{"formula": "Sn₅Te₆", "sg": "C2/m", "case": "temperature: 300", "xc": "Boltzmann equation in PET-MAD, on a structure that the potential relaxed and DFT didn't", "remark": "without scattering by electrons; metallic, and in good metals electrons carry most of the heat; the lattice part leaves out scattering by electrons, so may be too high", "average κ_L at 300 K (MLIP, BTE) [W m⁻¹ K⁻¹]": 1.21, "BTE-calculated κ_latt in the direction of easiest heat flow at 300 K (ML interatomic potential) [W m⁻¹ K⁻¹]": 1.56, "smallest eigenvalue of κ_lat (ML potential, phonon BTE, T = 300 K) [W m⁻¹ K⁻¹]": 0.98, "ratio of κ_L along the most conductive direction to that along the least conductive at 300 K (Boltzmann transport, ML interatomic potential)": 1.59, "average lattice thermal conductivity without isotope scattering at 300 K from the Boltzmann transport equation with a machine-learned interatomic potential [W m⁻¹ K⁻¹]": 1.21, "a-axis lattice thermal conductivity at 300 K (BTE, machine-learned potential) [W m⁻¹ K⁻¹]": 1.29}
{"formula": "beta-TaON", "sg": "P21/c", "case": "temperature: 300, grain: 20", "xc": "Boltzmann equation in PET-MAD, on a structure that the potential relaxed and DFT didn't", "average κ_L at 300 K (MLIP, BTE) [W m⁻¹ K⁻¹]": 21.21, "BTE-calculated κ_latt in the direction of easiest heat flow at 300 K (ML interatomic potential) [W m⁻¹ K⁻¹]": 22.25, "smallest eigenvalue of κ_lat (ML potential, phonon BTE, T = 300 K) [W m⁻¹ K⁻¹]": 19.87, "ratio of κ_L along the most conductive direction to that along the least conductive at 300 K (Boltzmann transport, ML interatomic potential)": 1.12, "average lattice thermal conductivity without isotope scattering at 300 K from the Boltzmann transport equation with a machine-learned interatomic potential [W m⁻¹ K⁻¹]": 21.22, "MLIP-BTE average phonon linewidth normalized by frequency at 300 K [%]": 0.95}